Simulation summary

1. ordered In₀.₅Al₀.₅N (010) surface in No. 26, d_slab = 11.6 Å: PBE surface energy 1.45 J/m²
2. β-magnesium sulfate, substitutional N impurity at the O site (site 2 of 3), 6.25% N doping: PBEsol net spin moment of the cell 1 μB, largest spin moment on one atom 0.502 μB
3. Si5C3 in Cm, (010) surface, 8.0 Å film: PBEsol (remark: doubtful: the cells may differ in a second way, such as a distortion that only some of them made, so their differences needn't come from the stated change) work function 4.61 eV
4. Sc3InN4 in P4/mmm: PBE computed widest gap near the Fermi level 0.366 eV, computed gap between filled and empty levels 0.366 eV